First-principles data

1. Cu5Ni6Ta(001) (P2/m, no. 10), 12.2 Å film: HSEsol near-Fermi-level density of states (DOS, window half-width ≈ 0.2 eV) 0.333 states/eV per atom
2. NbV2S6 (Cm): r²SCAN+D3(BJ) near-Fermi-level density of states (DOS, window half-width ≈ 0.4 eV) 0.274 states/eV per atom, DOS spin polarization near EF -52.63 %, Hill shear modulus 30.90 GPa, Young's modulus (Voigt–Reuss–Hill average) 76.60 GPa, largest local magnetic moment (spin contribution) 1.132 μB, Hill-averaged Poisson ratio 0.239
3. MgPt3 (Cmmm), Ag substituting for Pt (next to 4 Mg and 8 Pt), 8.33% Ag: r2SCAN meta-GGA near-Fermi-level density of states (DOS, window half-width ≈ 0.4 eV) 0.577 states/eV per atom
4. YMg5(101) (P4/mmm, no. 123), 10.0 Å film: r2SCAN meta-GGA nearest-neighbor distance averaged over all atoms 3.099 Å, slab thickness between the outermost nuclei 8.913 Å, minimum nearest-neighbour distance 2.995 Å